Simulation summary

compound, symmetry, method, remark, result
Fddd TiSi2(111) on P42/mnm MgSb2O6(100), -, r2SCAN+rVV10, this method failed a lab check: work of separation, work of interfacial separation 2.49 J/m2
"Fm-3m Pt(111) on C2/m NbSb2(001), fit 4", -, r2SCAN+rVV10, -, work of interfacial separation 4.12 J/m2; shortest film–substrate distance 2.51 Å; Φ(Pt) − Φ(NbSb₂) 2.07 eV
hexagonal BaAgSb(0001) grown on rhombohedral InSe(0001), -, r2SCAN+rVV10 with HSE06 band edges, -, VBO (BaAgSb relative to InSe) 1.17 eV; CBO (BaAgSb relative to InSe) 0.400 eV
tetragonal Zr₃Te(100)/cubic MgO(100), -, r2SCAN+rVV10, this method failed a lab check: work of separation, work of interfacial separation 0.944 J/m2
NaSi₅N₇, #186, G0W0 from r2SCAN, -, calculated smallest direct gap from G0W0 with spin-orbit coupling 2.64 eV; calculated energy of the minimum direct gap above E_g in G₀W₀ with SO coupling 0.06 eV
monoclinic BaBiO₃(10-1) grown on rhombohedral Ba₂BiSbO₆(10-14), -, r2SCAN+rVV10 with HSE06 band edges, -, VBO (BaBiO₃ relative to Ba₂BiSbO₆) 0.403 eV; CBO (BaBiO₃ relative to Ba₂BiSbO₆) -1.71 eV
InAs/AlAs0.4375Sb0.5625 on InAs(001), -, HSE06 + spin-orbit coupling, -, CBO (AlAs₀.₄₃₇₅Sb₀.₅₆₂₅ relative to InAs) 1.08 eV; VBO (InAs relative to AlAs₀.₄₃₇₅Sb₀.₅₆₂₅) -0.0479 eV; calculated band gap of InAs 0.300 eV; calculated band gap of AlAs₀.₄₃₇₅Sb₀.₅₆₂₅ 1.34 eV
β-YF3-type YF₃(010) with a Zr(0001) overlayer, -, r2SCAN+rVV10, -, interface spacing 1.31 Å
AlN/Ga₀.₂₅Al₀.₇₅N heterostructure (substrate: GaN(0001)), -, HSE06 + spin-orbit coupling, this method failed a lab check: barrier for holes, VBO (AlN relative to Ga0.25Al0.75N) -0.0897 eV
"Fm-3m ZrN(100) on Fm-3m BaS(100), fit 2", -, r2SCAN+rVV10, -, shortest film–substrate distance 2.91 Å; potential step due to the interface dipole 0.189 eV
antiperovskite Ca₃SnO, #221, DFT (r2SCAN), -, shear modulus of elasticity 52 GPa; Young's modulus 121 GPa
Mo0.5W0.5Se2 on HfS2, -, r2SCAN+rVV10, -, interface binding energy 15.6 meV/Å²; interlayer separation 3.43 Å; interface dipole barrier -0.0499 eV
cubic PbS(111) grown on orthorhombic ZrGeTe₄(010), -, r2SCAN+rVV10 with HSE06 band edges, -, VBO (PbS relative to ZrGeTe₄) 0.506 eV; CBO (PbS relative to ZrGeTe₄) 0.311 eV
cubic NaBr(100)/cubic ScNiSb(110), -, r2SCAN+rVV10, -, work of interfacial separation 0.496 J/m2; shortest film–substrate distance 2.58 Å; potential step due to the interface dipole -2.02 eV
cubic CaS(100) covered by cubic CoGa(110), -, r2SCAN+rVV10 with HSE06 band edges, this method failed a lab check: a barrier's change between two metals on one substrate, barrier height Φ_Bn 0.744 eV; barrier height Φ_Bp 2.65 eV
cubic InP(110)/orthorhombic Sr₂Ta₂O₇(010), -, r2SCAN+rVV10, -, work of interfacial separation 0.818 J/m2; shortest film–substrate distance 2.35 Å; potential step due to the interface dipole 1.26 eV